DFT results

MoCo3NiSi7 [Pmm2]
functional: vdW-DF2
mean density of states in a window of roughly ±0.4 eV centred on E$_F$: 0.292 states/eV per atom

orthorhombic CoSn$_2$ intermetallic [Fddd]
functional: r²SCAN
mean density of states in a window of roughly ±0.4 eV centred on E$_F$: 0.510 states/eV per atom

tetragonal cobalt aluminum germanide CoAlGe [P4/nmm]
functional: r²SCAN
mean density of states in a window of roughly ±0.4 eV centred on E$_F$: 0.605 states/eV per atom

cubic TaCa$_6$SO$_7$ [F$\bar{4}$3m]
functional: GGA-PBEsol
mean density of states in a window of roughly ±0.4 eV centred on E$_F$: 0.278 states/eV per atom
G$_H$: 60.52 GPa
aggregate Young's modulus Y (VRH): 149.2 GPa
elastic constant C$_{11}$: 187.6 GPa
elastic constant C$_{12}$: 45.81 GPa
elastic constant C$_{44}$: 54.43 GPa

tetragonal Co$_3$PtNi$_2$ intermetallic [I4$_1$/amd], +2.4% biaxial strain parallel to (001), zero out-of-plane strain
functional: GGA-PBEsol
mean density of states in a window of roughly ±0.4 eV centred on E$_F$: 1.209 states/eV per atom
spin polarization P close to the Fermi level: -66.44 %
highest spin magnetic moment among all atomic sites: 1.779 Bohr magnetons
E(ε) − E(0): 18.77 meV atom⁻¹
average in-plane normal stress (+ tensile, − compressive): 10.66 GPa

monoclinic Sn$_3$NbS$_5$Se$_3$ [Cm]
functional: r²SCAN
mean density of states in a window of roughly ±0.4 eV centred on E$_F$: 0.305 states/eV per atom

TaWSSe3 [P-3m1], at 4 GPa
functional: r2SCAN+D3(BJ)
mean density of states in a window of roughly ±0.4 eV centred on E$_F$: 0.317 states/eV per atom

monoclinic zinc tin arsenide Zn$_2$SnAs$_3$ [Cc]
functional: HSE06
mean density of states in a window of roughly ±0.4 eV centred on E$_F$: 0.344 states/eV per atom

orthorhombic tantalum iridium phosphide TaIrP [Pnma]
functional: BLYP
mean density of states in a window of roughly ±0.4 eV centred on E$_F$: 0.649 states/eV per atom

trigonal tin indium telluride Sn$_2$In$_2$Te$_5$ [P$\bar{3}$m1], 0% unlike-species pairs, P$\bar{3}$m1 ordering
functional: rMS-RPBEl
mean density of states in a window of roughly ±0.4 eV centred on E$_F$: 0.376 states/eV per atom

tetragonal Al$_2$Ru intermetallic [P4/mmm]
functional: LDA
mean density of states in a window of roughly ±0.4 eV centred on E$_F$: 0.398 states/eV per atom

tetragonal rubidium nickel oxide Rb$_3$NiO$_2$ [P4$_2$/mnm], without spin polarization
functional: LDA
mean density of states in a window of roughly ±0.4 eV centred on E$_F$: 0.964 states/eV per atom